Cs<sub>2</sub>ZnS<sub>2</sub> in #72, He<sub>i</sub> (q = 0) defect, 30-atom cell, from the pure elements by mBEEF (remark: doubtful: it includes the strain energy of another functional's geometry) => formation energy 0.18 eV
Nb<sub>6</sub>WRh in #139, V<sub>Nb</sub> (q = 0) defect (8-fold site), 32-atom cell, from the pure elements by PET-OMat-S (machine-learned potential) => formation energy 2.90 eV